clean W(110), surface W atom (bonded to 10 W, and to C and Ru of the adsorbate; 0.1 Å above the adsorbate-free surface's top heavy atom; one of 2 alike) beside intact adsorbed (2,4-dimethylpentadienyl)(ethylcyclopentadienyl)ruthenium, coverage 0.88 per nm²
functional: RPBE ΔSCF on r2SCAN+rVV10 geometries
remark: its lab check passed, but had no case like this; partly dissociated, with a bond stretched by over 18%
W 4f7/2 binding energy (referenced to the Fermi level, calibrated to one measured line): 31.36 eV
ΔEB(W 4f7/2) relative to the substrate line: -0.03 eV

hydroxylated (0001) surface of α-Al2O3 with a bridging OH density of 15.3 nm⁻², reaction O-H* + O-SiH2I* → (O)2SiH2* + HI (later ligand exchange; following O-H* + SiH2I2 → O-SiH2I* + HI; the grafted Si is bonded to one O of the surface), 1.37 nm² cell
functional: RPBE//r2SCAN+rVV10
remark: not checked against measurements; other bonds change too
reaction energy ΔEr to the isolated products: 0.44 eV

InGaZnO4 in the amorphous phase, Zn atom (bonded to 4 O; 3.62 Å from the defect) at interstitial H (charge -1; as a hydroxyl; nearest metals Ga at 2.3 Å, In at 2.8 Å, In at 2.9 Å, In at 3.2 Å and In at 3.3 Å)
functional: LAK on r2SCAN geometries
remark: such values missed their lab check; a learned potential made the glass; it may ionize in a larger cell; metals trap two of the electrons, and in HSE06 such forms are almost never as stable as charge +1
⁶⁷Zn NMR quadrupolar coupling parameter C_Q: 28.2 MHz

rutile TiO2 with 2 Ti replaced by Ga and 1 oxygen vacancy in a supercell of 8 formula units, lowest arrangement found, (110) film at -2% biaxial strain, space group Cm
functional: r2SCAN+rVV10
remark: not checked against measurements; for one orientation of the dopants
oxygen character of the valence-band-edge states: 0.98
relative contribution of Ti orbitals to the CB edge: 0.87
relative contribution of O orbitals to the CB edge: 0.07
relative contribution of Ga orbitals to the CB edge: 0.06

the reaction SiHCl2* → SiCl2* + H* on Ni-terminated δ-Ni2Si(100) (axes b < a < c)
functional: harmonic transition-state theory on r2SCAN+rVV10//rev-vdW-DF2
remark: the same calculation in rev-vdW-DF2 missed its lab check on barriers
base-10 logarithm of the forward reaction rate constant in s⁻¹ at 200 °C: 10.5
base-10 logarithm of the forward reaction rate constant in s⁻¹ at 300 °C: 11.1
base-10 logarithm of the forward reaction rate constant in s⁻¹ at 400 °C: 11.4
log10 of the site-normalized backward rate constant in s⁻¹ at unit coverages, 300 °C: 12.9

HfF4(100), reaction HfH2* + 2 F* → Hf vacancy + HfH2F2(g) at a top Hf atom (originally bonded to 6 F), 1.52 nm² cell
functional: rev-vdW-DF2//r2SCAN+rVV10
remark: not checked against measurements
E_des(etch product): 2.82 eV

Cu [Fm-3m], solute In on the (111) surface, unreconstructed, with the A step (close-packed, with a square microfacet), on the vicinal (557) surface with terraces 12.4 Å wide, one In per 7.6 Å of step
functional: RPBE on rescaled PBEsol geometries
remark: not checked against measurements; sensitive to the k-mesh
E_terrace − E_step (total energies at the most stable site of each kind, positive if the step is preferred): 0.10 eV
change in step line energy upon In segregation from the terrace to the step edge: -13 meV/Å
log₁₀ of the step/terrace Boltzmann population ratio per site at 25 °C (lowest-energy site of each, dilute limit): 1.8
log₁₀ of the step/terrace Boltzmann population ratio per site at 200 °C (lowest-energy site of each, dilute limit): 1.1
log₁₀ of the step/terrace Boltzmann population ratio per site at 400 °C (lowest-energy site of each, dilute limit): 0.8

β-silicon nitride, substitutional Pb on the Si site (PbSi), charge 0
functional: DFT (r2SCAN)
remark: such values missed their lab check
initial-state N 1s core-level binding energy shift relative to the pristine crystal for an atom 3.2 Å from the defect center: 0.23 eV
initial-state chemical shift of the N 1s binding energy with respect to the defect-free host, averaged over 2 atoms located 3.4 Å from the center of the defect: 0.21 eV

amorphous In-Zn-O with In:Zn = 1:5, O atom (bonded to 4 Zn at 1.90 to 2.02 Å), defect-free, quenched sample 2
functional: r2SCAN with semicore states
remark: such values missed their lab check; a learned potential made the glass
electric quadrupole coupling constant C_Q of the O-17 nucleus: 2.19 MHz

cleavage of the Si–O bond by NH3 in water for the SiF3-OSiH3 cluster model of SiO2, 3 further explicit waters, etchant at 1 mol/L, associative path
functional: DLPNO-CCSD(T)/CBS//B3LYP-D4 plus ωB97M-V/SMD solvation
remark: this method missed its lab check
ΔG(TS4) vs. separated reactants (Si–O cleavage, 25 °C): 32.4 kJ/mol
relative free energy of the product complex (PC) at 25 °C, with the sum of the isolated reactants set to zero: 14.1 kJ/mol

amorphous In-Ga-Zn oxide (In:Ga:Zn = 1:3:2), O atom (bonded to 1 In, 1 Ga and 1 Zn; 2.19 Å from the defect) at interstitial H (charge +1; as a hydroxyl; nearest metals Ga at 2.3 Å, Zn at 2.7 Å, In at 2.7 Å, Ga at 2.9 Å and In at 2.9 Å)
functional: HSE06 on r2SCAN geometries
remark: such values missed their lab check; a learned potential made the glass
electric quadrupole coupling constant C_Q of the O-17 nucleus: 5.11 MHz

amorphous In-Ga-O with In:Ga = 2:1, O atom (bonded to 1 In and 2 Ga; 2.89 Å from the defect) at an O vacancy (charge +2; the missing O was bonded to 1 In and 2 Ga; nearest metals Ga at 2.1 Å, In at 2.4 Å, Ga at 2.6 Å, In at 3.3 Å and In at 3.3 Å)
functional: LAK on r2SCAN geometries
remark: such values missed their lab check; a learned potential made the glass; the sign means little, as η is near 1
electric quadrupole coupling constant C_Q of the O-17 nucleus: -4.19 MHz